Computed values

Compound & Symmetry & Theory & Volume-normalised absorption cross-section of a small spherical particle in water over 400–700 nm [μm²/μm³] & Volume-normalised absorption cross-section of a small spherical particle in water over 700–1350 nm [μm²/μm³] \\
\hline
C15 Ir$_{2}$Y & #227 & r²SCAN & 10 & 3.1 \\
CoPtV$_{6}$ & #200 & r²SCAN & 10 & 2.5 \\
AuBa$_{2}$Ge$_{4}$Pt$_{3}$ & #115 & r²SCAN & 27 & 5.9 \\
Ni$_{2}$SiZr & #194 & r²SCAN & 11 & 6.1 \\
NbP$_{2}$Ti$_{2}$ & #127 & r²SCAN & 16 & 4.9 \\
C1 Mn2 Zn1 & R3m & r²SCAN & 16 & 5.4 \\
AgIn$_{5}$ & #123 & r²SCAN & 4.2 & 1.0 \\
B$_{2}$CoV$_{2}$ & #127 & r²SCAN & 11 & 3.8 \\
La$_{2}$Ru$_{5}$Si$_{4}$ & #69 & r²SCAN & 15 & 4.9 \\
Pd2IrSe2 & Ibam & r²SCAN & 15 & 4.8 \\
MnNbPd$_{6}$ & #123 & r²SCAN & 8.9 & 2.3 \\
AlTi$_{2}$ & #194 & r²SCAN & 12 & 4.6 \\
HfRhRuTi & #99 & r²SCAN & 10 & 6.4 \\
Ag$_{5}$Ca$_{6}$Rh & #65 & r²SCAN & 44 & 5.0 \\
AlB$_{8}$Nb$_{2}$V & #191 & r²SCAN & 14 & 5.5 \\
La$_{2}$NSnSr & #123 & r2SCAN+rVV10 & 14 & 8.9 \\